DFT results

We ran rev-vdW-DF2 on Sn_3/Si(100)-p(2×2), clean, asymmetric dimers (most stable configuration found, no reaction with the surface) (remark: the same calculation in r2SCAN+rVV10 missed its lab check; may include a change of the surface itself) and found that its energy gain per atom on clustering of isolated adatoms (positive if clustering is favourable) is 0.45 eV and its detachment energy of one atom to an isolated adatom is 0.66 eV.
When a 5-atom Fe cluster on bare TiN(111), ending in Ti (lowest form found, unreacted with the surface) is calculated with r²SCAN+rVV10 (remark: this method missed its lab check; the slab's magnetism may be an artefact; its magnetic state differs between methods), the energy gain per atom on clustering of isolated adatoms (positive if clustering is favourable) is 0.39 eV, the detachment energy of one atom to an isolated adatom is 0.56 eV, the formation energy per metal atom (reference: bulk metal) is 0.55 eV, the Eb = (E_slab + n E_atom − E_cluster/slab)/n is 4.33 eV and the E_frag (3 + 2 atoms, fragments adsorbed) is 0.74 eV.
We ran DFT (PBEsol) on Ti_6 cluster on α-cristobalite SiO2(101) with 4.9 single silanols per nm² (most stable configuration found, no reaction with the surface) (remark: the same calculation in r2SCAN+rVV10 missed its lab check; may include a change of the surface itself; rests on an intact structure that is metastable against reacting with the surface) and found that its energy gain per atom on clustering of isolated adatoms (positive if clustering is favourable) is 2.46 eV, its detachment energy of one atom to an isolated adatom is 2.68 eV, its formation energy per metal atom (reference: bulk metal) is 2.02 eV, its Eb = (E_slab + n E_atom − E_cluster/slab)/n is 3.80 eV, its E_frag (4 + 2 atoms, fragments adsorbed) is 2.42 eV and its E_frag (3 + 3 atoms, fragments adsorbed) is 3.86 eV.